Calculated properties

According to LAK, HfSn3O8 in C2/m has a computed VBM–CBM gap of 2.91 eV.
According to DFT-PBEsol, trigonal Al3AsSb2 in P3m1, no. 156 has a Debye characteristic temperature from elastic data of 301.8 K.
At the DFT-PBE level, trigonal NaLiNi4O6 in P-3m1, no. 164 shows a largest local magnetic moment (spin contribution) of 1.166 Bohr magnetons.
According to TPSS, tetragonal Co2HfGa2 in I4/mmm, no. 139 (fixed Co2HfSi2 cell) has a DOS within ~0.2 eV of EF of 0.516 states/eV per atom.